1. clean antimony-terminated silicon (001) surface, 2×1, reaction Si (adatom) + Sb (top layer) → Si (top layer) + Sb (adatom) (an adatom's exchange into the top layer), A = 2.36 nm² per surface cell: HSE06-D3(BJ)//r2SCAN+rVV10 (remark: not checked against measurements) energy of the products relative to the reactants -0.19 eV, ΔE_r (product at best site found) -0.32 eV
2. pre-reaction complex of the gas-phase ligand exchange Ti(CH3)Cl3 + BH3 → TiHCl3 + BH2CH3, singlet spin state: r2SCAN-D4//ωB97X-D3(BJ) (remark: not checked against measurements) ΔH_298 with respect to the isolated reactants -67.9 kJ/mol
3. electron-induced dipolar dissociation of gaseous SiF3(NCO) into SiF3⁺ and NCO⁻: B2GP-PLYP-D3(BJ)//ωB97X-D3(BJ) (remark: not checked against measurements) thermodynamic threshold (T = 0 K) 11.06 eV
4. a-InGaZnO (In:Ga:Zn = 1:3:6), Zn atom (neighbours O at 1.94, 2.04, 2.06 and 2.16 Å; nearest metal Ga at 3.02 Å; 4.23 Å from the defect) at an O vacancy (charge +1; the missing O was bonded to 1 Ga and 2 Zn; nearest metals Ga at 1.6 Å, Zn at 1.7 Å, Zn at 2.6 Å, Ga at 3.0 Å and Zn at 3.7 Å): HSE06 on r2SCAN geometries (remark: a learned potential made the glass; this form is never the stable one in HSE06) N_s↑ − N_s↓ in the atom's PAW sphere 0.001 electrons, l = 1 projected spin population in the atom's PAW augmentation sphere 0.000 electrons, d-orbital spin population in the atom's PAW sphere 0.001 electrons
5. Σ79 (11 1 6)[11-2] symmetric tilt grain boundary in bcc Mo: RPBE (remark: not checked against measurements) work of separation (W_sep) 3.77 J/m²
6. cubic Ru in Fm-3m, glide on (001) with slip vector 1/2[110]: r2SCAN (remark: not checked against measurements) γ_usf with in-plane atomic positions held fixed and relaxation along the plane normal 1290 mJ/m², u_max/u_slip on the γ-line, with relaxation only perpendicular to the slip plane 0.5, peak restoring shear stress from the GSFE curve, normal-only relaxation 16.58 GPa
7. reaction 3/2 Mo(s) + MoOCl4(g) → 2 MoCl2(s) + 1/2 MoO2(s): rev-vdW-DF2 (remark: this method missed its lab check, putting depositions too far uphill) reaction energy from total electronic energies -2.94 eV, reaction Gibbs energy at 200 °C with all gaseous species at partial pressures of 1 bar -1.76 eV, reaction Gibbs energy at 300 °C with all gaseous species at partial pressures of 1 bar -1.53 eV, reaction Gibbs energy at 400 °C with all gaseous species at partial pressures of 1 bar -1.30 eV
8. clean Si(001)-(2×1) surface, ε_xx = ε_yy = −1.5%, reaction P (adatom) + Si (top layer) → P (top layer) + Si (adatom) (an adatom's exchange into the top layer), A = 2.29 nm² per surface cell: RPBE//r2SCAN+rVV10 (remark: not checked against measurements) activation energy 0.98 eV, reverse barrier height E_b,rev 1.07 eV
9. amorphous Ga2O3, O atom (bonded to 3 Ga; 3.39 Å from the defect) at an O vacancy holding one H (charge +1; as H on metal; the missing O was bonded to 3 Ga; nearest metals Ga at 1.7 Å, Ga at 1.9 Å, Ga at 2.5 Å, Ga at 3.1 Å and Ga at 3.5 Å): LAK on r2SCAN geometries (remark: such values missed their lab check; a learned potential made the glass) ¹⁷O quadrupole coupling constant (C_Q) 5.42 MHz
10. reaction Al(acac)(CH3)* → Al(acac)* + CH3* on Al/Rh-terminated RhAl(110), acac: acetylacetonate: RPBE//rev-vdW-DF2 forward activation barrier from the adsorbed reactant 0.18 eV
11. bilayer HfSe2 in antiparallel alignment as it slides from the AbC AcB to the AbC BaC configuration, stacking order: bottom → top, anions: uppercase: HSE06-D3(BJ) on r2SCAN+rVV10 geometries (remark: not checked against measurements) change in the electrostatic potential discontinuity, top-side minus bottom-side vacuum -102.8 mV, 2D ferroelectric polarization (half the magnitude of the out-of-plane dipole change per area on switching) 0.455 pC/m
12. Si3Ge (P-4m2) with Al on 2.08% of the Si sites (7.5×10²⁰ cm⁻³), ordered alloy, periodic array of neutral dopants, site beside 2 Si and 2 Ge, at the undoped r2SCAN lattice, site symmetry mm2, no spin-orbit coupling: LAK on r2SCAN geometries (remark: not checked against measurements; another form is close in energy, and other methods may prefer it) hole Fermi energy E_v − E_F of the undoped host at equal hole density in the rigid-band approximation 0.279 eV, N(E_F) of the undoped host with rigid bands at the same hole concentration 4.5e+21 per eV per cm³
13. gas-phase reaction Ga(nBu)Cl2 → GaHCl2 + C4H8, C4H8: 1-butene: PBE0-D3(BJ) magnitude of the imaginary vibrational frequency at the first-order saddle point 753 cm-1, internuclear distance of the partially broken C-H bond in the activated complex 1.720 Å, internuclear distance of the partially broken Ga-C bond in the activated complex 2.059 Å, r‡(Ga···H), forming 1.657 Å
14. hexagonal La2O3(0001) hydroxylated to 10.0 OH groups/nm², Hf atom (in C4H12HfN2; bonded to 2 N, and to 3 O of the surface) of the adsorbed product of the step O-H* + O-Hf(NMe2)3* → (O)2Hf(NMe2)2* + HNMe2 (earlier: Hf(NMe2)4 binds at O-H and loses NMe2 as HNMe2), adsorbed at an areal density of 0.83/nm²: HSE06 ΔSCF on r2SCAN+rVV10 geometries (remark: its lab check passed, but had no case like this; one of several forms of this termination; the surface is metastable, as it has a lower form; its calibration, in a metal, may not carry over; the product may have lower forms; a little less sure, as it converged slowly; less sure for a transition metal in a compound) Hf 4f7/2 XPS binding energy referred to the vacuum level of the surface before adsorption and calibrated to a single measured peak 18.46 eV
15. aqueous equilibrium [Ce(H2O)9]⁴⁺ + F⁻ ⇌ [CeF(H2O)7]³⁺ + 2 H2O: PBE0-D3(BJ)/SMD//B3LYP-D4 with 12 explicit outer waters (remark: the same calculation in ωB97M-V/SMD missed its lab check; the method's mean absolute error on like measurements is 2.2 log units) log10 of the stability constant at 25 °C 9.2
16. 4H-SiC in P6_3mc, C interstitial complexed with an Al atom occupying a Si lattice site, 4H, q = -1, Cs symmetry: RPBE at r2SCAN's lattice d(C–C) at the defect 1.358 Å